{"compound": "GeC7", "space_group": "#215", "system": "V_{C}^{0} (next to 4 C), 32-atom cell, Ge-rich", "method": "GGA-PBEsol", "remark": "doubtful: it includes the strain energy of another functional's geometry", "E_form [eV]": 3.3}
{"compound": "TiHf3C2N2", "space_group": "#99", "system": "(110) slab, 11.4 Å film", "method": "GGA-PBE", "surface formation energy [J/m^2]": 1.4}
{"compound": "Al2GeSiO7", "space_group": "#8", "method": "GGA-PBE", "remark": "doubtful: it includes the strain energy of another functional's geometry", "ΔH_f [eV per atom]": -2.4}
{"compound": "TiTa2Hf2Se10", "space_group": "#156", "system": "V_{Se}^{0} (site 4 of 10), 45-atom cell", "method": "PBE+D3(BJ)", "mean outward relaxation of the nearest neighbours around the defect [Å]": 0.170, "displacement d_max of the most displaced host atom [Å]": 0.179}
{"compound": "MoW3Se4Te4", "space_group": "#6", "system": "W_{Te}^{0} (site 4 of 4), 24-atom cell", "method": "r2SCAN+rVV10", "theoretical energy gap between occupied and unoccupied states [eV]": 0.038}
{"compound": "ordered WS1.5Se0.5", "system": "Se_{S}^{0} (site 2 of 3) in a sheet, 36-atom cell", "method": "GGA-PBEsol", "theoretical widest band gap in the vicinity of the Fermi level [eV]": 1.830, "theoretical energy gap between occupied and unoccupied states [eV]": 1.830}
{"compound": "Au4Ti", "space_group": "#87", "system": "(110) slab, 9.1 Å film", "method": "LDA", "work function [eV]": 5.3}
{"compound": "Hf2CN", "space_group": "#123", "system": "V_{Hf}^{0} (next to 4 C and 2 N), 32-atom cell, from the pure elements", "method": "GGA-PBEsol", "remark": "doubtful: it includes the strain energy of another functional's geometry", "E_form [eV]": 6.6}
{"compound": "NiPtGeSi", "space_group": "#99", "system": "(110) slab, 9.4 Å film", "method": "PET-OMat-S (machine-learned potential)", "surface formation energy [J/m^2]": 0.7}
{"compound": "VGaC2", "space_group": "#186", "system": "(10-10) slab, 14.3 Å film", "method": "MACE-MPA-0 (machine-learned potential)", "surface formation energy [J/m^2]": 1.5}
{"compound": "Ti5CN4", "space_group": "#71", "method": "GGA-PBE", "electronic density of states near the Fermi level (within about 0.2 eV) [states/eV per atom]": 0.381}
{"compound": "ordered Hf0.5Ti0.5O2", "space_group": "#12", "system": "(001) slab, 6.5 Å film", "method": "r²SCAN", "electron affinity χ [eV]": 3.2}
{"compound": "Nb2LiNaO6", "space_group": "#146", "system": "Na_{Li}^{0}, 40-atom cell, from the pure elements", "method": "MACE-MPA-0 (machine-learned potential)", "E_form [eV]": 0.2}
{"compound": "VCoSi", "space_group": "Pnma", "system": "(100) surface, 6.0 Å film", "method": "GGA-PBEsol", "remark": "doubtful", "electronic density of states near the Fermi level (within about 0.2 eV) [states/eV per atom]": 0.827}
{"compound": "ordered PbS0.5Te0.5", "space_group": "#166", "system": "Li_{i}^{0}, 28-atom cell", "method": "WC", "theoretical widest band gap in the vicinity of the Fermi level [eV]": 0.342, "theoretical energy gap between occupied and unoccupied states [eV]": 0.000}
{"compound": "La8O4SeS7", "space_group": "#1", "method": "GGA-PBEsol", "average distance d_avg from S to the 4 nearest atoms [Å]": 2.932}